First-principles data

Compound, Method, "d(C_ads–Ir_surf), shortest [angstrom]", "d(O_ads–Ir_surf), shortest [angstrom]", Adsorbate C–C bond length [angstrom], max. C-O bond length (adsorbate) [angstrom]
adsorbed CC(O)O on Ir(100), rev-vdW-DF2, 2.08, 2.05, 1.52, 1.35